Simulation summary

Ca2IrGe2 (space group C2/m) was studied in DFT (r2SCAN), where its net spin moment equals 0.00 μ_B/atom. Pb₂K₂O₃ (space group I2₁3, cubic) was studied in r²SCAN+rVV10, where its net spin moment equals 0.00 μ_B/atom. Within r²SCAN+U, perovskite RhTbO₃ (remark: 4f moments left out) is found to have a net spin moment of 0.00 μ_B/atom. Sc₅RbS₈ (space group C2/m, monoclinic) was studied in DFT (r2SCAN), where its net spin moment equals 0.00 μ_B/atom. Within DFT (r2SCAN), Mg2TeO5 (space group Cmcm) is found to have a net spin moment of 0.00 μ_B/atom. Within DFT (PBEsol), NiZr₃O (space group Cmcm, orthorhombic) is found to have a net spin moment of 0.00 μ_B/atom. Within r²SCAN+rVV10, SbAsS₃ (space group Pnma, orthorhombic) is found to have a net spin moment of 0.00 μ_B/atom. Within DFT (r2SCAN), V₈Ni₂O₁₅ (space group C2/c, monoclinic) is found to have a net spin moment of 0.40 μ_B/atom. Within r²SCAN+U, SnNiLiO₄ (space group Imma, orthorhombic) is found to have a net spin moment of 0.14 μ_B/atom. Within DFT (r2SCAN), MnFe6Co5 (space group Cmmm) is found to have a net spin moment of 2.44 μ_B/atom. Ca4Fe9O17 (space group C2) was studied in DFT (r2SCAN) (remark: the magnetic order is undecided), where its net spin moment equals 0.47 μ_B/atom. Within DFT (r2SCAN), Cs₂Te₂ (space group P6₃/mmc, hexagonal) is found to have a net spin moment of 0.00 μ_B/atom. Within DFT (r2SCAN), Pd₇Ca₃B₂ (space group R-3m, rhombohedral) is found to have a net spin moment of 0.00 μ_B/atom. Within r²SCAN+rVV10, KCu2TaSe4 (space group Ama2) is found to have a net spin moment of 0.00 μ_B/atom. Within r²SCANh, MnCuCs₂Cl₆ (space group C2/m, monoclinic) is found to have a net spin moment of 0.40 μ_B/atom. Within DFT (r2SCAN), Co₅V (space group Cmmm, orthorhombic) is found to have a net spin moment of 1.07 μ_B/atom.